First-principles data

Chevrel phase InMo6S8 was studied in r2SCAN, where its shear modulus of elasticity equals 20 GPa and its Young's modulus equals 55 GPa. seleninyl fluoride (#29) was studied in r²SCAN+rVV10, where its shear modulus of elasticity equals 7 GPa and its Young's modulus equals 19 GPa. iron aluminum silicide (Fe4Al3Si) (#123) was studied in r2SCAN, where its shear modulus of elasticity equals 108 GPa and its Young's modulus equals 266 GPa. Within r2SCAN, matlockite-type BaClF (P4/nmm) is found to have a shear modulus of elasticity of 21 GPa and a Young's modulus of 54 GPa. Within r2SCAN, barium gold germanide (BaAu2Ge2) (#139) is found to have a shear modulus of elasticity of 31 GPa and a Young's modulus of 82 GPa. intermetallic Ca2Ni7 (#166) was studied in r2SCAN, where its shear modulus of elasticity equals 59 GPa and its Young's modulus equals 153 GPa. RuCuGe24Si32P6 (#1) was studied in r2SCAN, where its shear modulus of elasticity equals 53 GPa and its Young's modulus equals 131 GPa. mercury vanadium oxide (HgV4O10) (#12) was studied in r2SCAN, where its shear modulus of elasticity equals 34 GPa and its Young's modulus equals 87 GPa. Within r2SCAN, Cs3YTe3 (C2/m) is found to have a shear modulus of elasticity of 4 GPa and a Young's modulus of 11 GPa. cesium tungstate (#62) was studied in r2SCAN, where its shear modulus of elasticity equals 6 GPa and its Young's modulus equals 16 GPa. Within r2SCAN, Ta3B2 (P4/mbm) is found to have a shear modulus of elasticity of 199 GPa and a Young's modulus of 481 GPa. SiNF (#31) was studied in r²SCAN+rVV10, where its shear modulus of elasticity equals 56 GPa and its Young's modulus equals 138 GPa.